First-principles data

[r2SCAN+SOC] CsAgPo in P4/nmm, +3% biaxial strain in the (001) plane: volume = 40.1 Å³ per atom
[PBEsol] Mg3HgS4 in P-43m, +2% biaxial strain in the (110) plane: volume = 23.7 Å³ per atom
[N12] Cd2Hg3STe4 in Cm: volume = 33.0 Å³ per atom
[LAK] SrRuSi3 in I4mm: volume = 18.3 Å³ per atom
[LDA] stannite CCdTS in I-42m, +3.6% uniaxial strain along [100]: volume = 20.3 Å³ per atom
[PET-MAD-S 1.6 (machine-learned potential)] TaNbMo2C3 in R3m: volume = 11.8 Å³ per atom
[HISS] Ga3AlPN3 in Pm, +1.6% uniaxial strain along [100]: volume = 13.0 Å³ per atom
[r²SCAN] NaLiZnS2 in P3m1: volume = 18.1 Å³ per atom